Simulation summary

crystal, space group, system, theory, result, measured
Pb2SnBr2I4, P3m1, "chlorine on the bromine site (Cl_Br) (next to 3 Pb), 1 out of 8", PBE+D3(BJ), cell parameter a 4.484 Å; c-axis lattice parameter 20.12 Å; average bond length at the dopant site (3 nearest neighbors) 2.926 Å; relative change in volume per atom -0.463 %, -
SnPtS2Se2, Pm, -, PBE+D3(BJ), cell parameter a 5.377 Å; unit-cell parameter b 3.720 Å; c-axis lattice parameter 6.402 Å, -
elpasolite Rb2KGaF6, Fm-3m, -, DFT-PBE, cell parameter a 8.974 Å, a = 8.807 Å (cubic Fm-3m)
TiCo, Pm-3m, "tungsten on the titanium site (W_Ti), 1 out of 16", DFT-PBEsol, cell parameter a 2.937 Å; average bond length at the dopant site (8 nearest neighbors) 2.592 Å; relative change in volume per atom 0.133 %, -
NbW2ReS8, Pmm2, -, rev-vdW-DF2, cell parameter a 3.181 Å; unit-cell parameter b 12.39 Å; c-axis lattice parameter 5.512 Å, -
SrFeO2, P4/mmm, "gallium on the iron site (Ga_Fe), 1 out of 8", DFT-PBEsol, cell parameter a 3.873 Å; c-axis lattice parameter 3.469 Å; average bond length at the dopant site (4 nearest neighbors) 1.965 Å; relative change in volume per atom 1.023 %, -
BaSrTi2O6, I4mm, -, DFT-PBEsol, cell parameter a 5.557 Å; c-axis lattice parameter 7.932 Å, -
MgGeBr6, -, sheet, DFT-PBE, cell parameter a 6.660 Å; vertical distance between the top and bottom atoms 2.964 Å, -
Cd2Zn2S3Se, P3m1, "mercury on the zinc site (Hg_Zn) (site 1 of 2), 1 out of 8", DFT-PBEsol, cell parameter a 4.007 Å; c-axis lattice parameter 13.31 Å; average bond length at the dopant site (4 nearest neighbors) 2.553 Å; relative change in volume per atom 1.724 %, -
Si, I41/amd, +1% biaxial strain in the (001) plane, DFT-PBEsol, cell parameter a 3.881 Å; c-axis lattice parameter 5.390 Å, -
CaPd2Ge2, I4/mmm, "Bi substituting for Ge, under -1.5% of biaxial strain in the (001) plane (on the ordered crystal's own axes), 1 in 10", DFT-PBE, cell parameter a 4.289 Å; c-axis lattice parameter 10.60 Å; average bond length at the dopant site (5 nearest neighbors) 2.771 Å; relative change in volume per atom 2.360 %, -
chalcopyrite LiInS2, -, -, DFT-r2SCAN, cell parameter a 5.699 Å; c-axis lattice parameter 11.22 Å, -
NbVN2, P3m1, -, DFT-PBEsol, cell parameter a 3.069 Å; c-axis lattice parameter 5.690 Å; theoretical density 6.148 g/cm^3; ⟨dNN⟩ 1.891 Å; average bond length from Nb to its 4 closest atoms 2.076 Å, -
YLuCl6, C2, -, PBE+D3(BJ), cell parameter a 6.769 Å; unit-cell parameter b 11.68 Å; c-axis lattice parameter 6.377 Å; theoretical density 3.354 g/cm^3; ⟨dNN⟩ 2.600 Å; β angle of the conventional unit cell 110.6 deg, -
Au5Ag, C2/m, -, DFT-PBEsol, cell parameter a 9.545 Å; unit-cell parameter b 2.892 Å; c-axis lattice parameter 8.140 Å; theoretical density 17.86 g/cm^3; ⟨dNN⟩ 2.870 Å; β angle of the conventional unit cell 115.3 deg, -
C40 TaSi2, -, -, DFT-PBE, cell parameter a 4.807 Å; c-axis lattice parameter 6.594 Å; theoretical density 8.952 g/cm^3; ⟨dNN⟩ 2.583 Å; smallest interatomic separation 2.565 Å, "a = 4.784 Å (hexagonal), density = 9.14 g/cm³ (hexagonal, theoretical density)"